First-principles data

Within PET-OMAD-S+D3(BJ) (machine-learned potential), AlPS2Te2 (space group C2, monoclinic) (+3% (001) biaxial strain) is found to have a lowest optical phonon frequency at Γ (imaginary shown as negative) of 52.90 1/cm.

Pt3PdSi4 (space group Pm, monoclinic) was studied in LDA, where its lowest optical phonon frequency at Γ (imaginary shown as negative) equals 42.07 1/cm.